DFT results

Calculations on YCoAl2 [Cmcm] with r²SCAN yield a net magnetization of 0.00 μ_B/atom.

With PBE, we obtain for Li2ZrS3 [P2_1/m] a net magnetization of 0.00 μ_B/atom.

Calculations on CoBe3 [P6_3/mmc] with r²SCAN yield a net magnetization of 0.00 μ_B/atom.

Calculations on Co3FeS4 [P-42m] with r²SCAN (remark: the magnetic order is undecided) yield a net magnetization of 0.00 μ_B/atom.

With r2SCAN+rVV10, we obtain for Rb2HfI6 [Fm-3m] a net magnetization of 0.00 μ_B/atom.

Calculations on rhombohedral arsenic(III) iodide [R-3] with r2SCAN+D4 yield a net magnetization of 0.00 μ_B/atom.

With r²SCAN, we obtain for silver hexacyanocobaltate(III) (Ag3Co(CN)6) [P-31m] a net magnetization of 0.00 μ_B/atom.

With r2SCAN+U, we obtain for Li4CrV3O8 [C2/m] (remark: the magnetic order is undecided) a net magnetization of 0.19 μ_B/atom.